Simulation summary

We ran r2SCAN with HSE06 band edges on $\mathrm{F_{O}}$ in lanthanum aluminum oxide (La$_{3}$AlO$_{6}$) in Cmc2$_{1}$, orthorhombic (site 8b at 0.16 0.01 0.27) (remark: further charges may be stable) and found that its unpaired electron count at charge +1 is 0.00 and its unpaired electron count at charge 0 is 1. We ran r2SCAN+rVV10 with HSE06 band edges on $\mathrm{Li_{Ca}}$ in As1 Bi2 Ca6 P1 in P2$_{1}$/c, monoclinic (site 4e at 0.14 0.04 0.25) (remark: further charges may be stable) and found that its unpaired electron count at charge 0 is 1 and its unpaired electron count at charge -1 is 0.00. When $\mathrm{Si_{V}}$ in O9 S2 Tl1 V1 in P2$_{1}$2$_{1}$2$_{1}$, orthorhombic is calculated with r2SCAN with HSE06 band edges, the unpaired electron count at charge +3 is 0.00, the unpaired electron count at charge +1 is 0.00, the unpaired electron count at charge 0 is 1 and the unpaired electron count at charge -1 is 0.00. We ran r2SCAN with HSE06 band edges on $\mathrm{V_{Ge}}$ in ternary skutterudite Rh$_{2}$Ge$_{3}$Se$_{3}$ in R$\bar{3}$, rhombohedral (site 18f at 0.01 0.17 0.84) (remark: further charges may be stable) and found that its unpaired electron count at charge 0 is 0.00, its unpaired electron count at charge -1 is 1 and its unpaired electron count at charge -2 is 2. We ran r2SCAN with HSE06 band edges on $\mathrm{V_{O}}$ in lanthanum lutetium oxide (LaLuO$_{3}$) in Pnma, orthorhombic (site 4c at 0.45 0.25 0.62) (remark: further charges may be stable) and found that its unpaired electron count at charge +2 is 0.00, its unpaired electron count at charge +1 is 1, its unpaired electron count at charge 0 is 0.00 and its unpaired electron count at charge -2 is 2. When Si on As's site in Hg2(AsO4)F in C2/c is calculated with r2SCAN with HSE06 band edges (remark: further charges may be stable), the unpaired electron count at charge 0 is 1 and the unpaired electron count at charge -1 is 0.00. When H vacancy in C7H14ClN10NdO6 in P-1 (site 2i at 0.48 0.34 0.74) is calculated with r2SCAN+rVV10 with HSE06 band edges (remark: further charges may be stable), the unpaired electron count at charge 0 is 1 and the unpaired electron count at charge -1 is 0.00. We ran r2SCAN with HSE06 band edges on S on Zn's site in CdZnS2 in Pmc21 (remark: further charges may be stable) and found that its unpaired electron count at charge +2 is 0.00, its unpaired electron count at charge +1 is 1, its unpaired electron count at charge 0 is 0.00 and its unpaired electron count at charge -2 is 0.00. We ran r2SCAN with HSE06 band edges on $\mathrm{O_{P}}$ in As1 Mg2 P3 Si2 in C2, monoclinic (site 2b at 0 0.72 0.5) and found that its unpaired electron count at charge +1 is 0.00, its unpaired electron count at charge 0 is 1 and its unpaired electron count at charge -1 is 0.00. We ran r2SCAN with HSE06 band edges on $\mathrm{S_{F}}$ in gallium fluoride (GaF$_{3}$) in R$\bar{3}$c, rhombohedral (remark: further charges may be stable) and found that its unpaired electron count at charge +3 is 0.00, its unpaired electron count at charge +1 is 0.00, its unpaired electron count at charge 0 is 1 and its unpaired electron count at charge -1 is 0.00. We ran r2SCAN+rVV10 with HSE06 band edges on $\mathrm{V_{H}}$ in C$_{14}$H$_{11}$LiO$_{4}$ in P$\bar{1}$, triclinic (site 2i at 0.03 0.44 0.92) and found that its unpaired electron count at charge +1 is 0.00, its unpaired electron count at charge 0 is 1 and its unpaired electron count at charge -1 is 0.00. We ran r2SCAN+rVV10 with HSE06 band edges on $\mathrm{W_{i}}$ in tungstenite (WS$_{2}$) in P6$_{3}$/mmc, hexagonal (remark: further charges may be stable) and found that its unpaired electron count at charge +2 is 0.00, its unpaired electron count at charge +1 is 1 and its unpaired electron count at charge 0 is 0.00. When Na on Ca's site in CaSe2O5 in Pbca is calculated with r2SCAN with HSE06 band edges, the unpaired electron count at charge +2 is 1, the unpaired electron count at charge +1 is 0.00, the unpaired electron count at charge 0 is 1 and the unpaired electron count at charge -1 is 0.00. We ran r2SCAN with HSE06 band edges on $\mathrm{V_{C}}$ in B4 C1 in Cm, monoclinic (site 2a at 0.2 0 0.99) and found that its unpaired electron count at charge +2 is 0.00, its unpaired electron count at charge 0 is 0.00, its unpaired electron count at charge -1 is 1 and its unpaired electron count at charge -2 is 0.00. We ran r2SCAN with HSE06 band edges on $\mathrm{Tl_{Pb}}$ in marrite (AgPbAsS$_{3}$) and found that its unpaired electron count at charge +1 is 0.00, its unpaired electron count at charge 0 is 1 and its unpaired electron count at charge -1 is 0.00. We ran r2SCAN+rVV10 with HSE06 band edges on $\mathrm{Co_{Mg}}$ in magnesium aluminum selenide (MgAl$_{2}$Se$_{4}$) in R$\bar{3}$m, rhombohedral and found that its unpaired electron count at charge +1 is 0.00, its unpaired electron count at charge 0 is 3 and its unpaired electron count at charge -1 is 2.